First-principles data

According to HSE06, Cs$_2$KRbTeSe$_5$ [#8] has an enthalpy of mixing ΔH$_{mix}$ from the Cm end members Cs$_2$KRbTe$_6$ and Cs$_2$KRbSe$_6$ of -23.42 meV/atom.